Computed values

PBEsol gives Pb3B4O6F6 (P1) an enthalpy of formation of -2.39 eV per atom.
r²SCAN+rVV10 predicts that KNi2P2 (#123) has an enthalpy of formation of -0.47 eV per atom.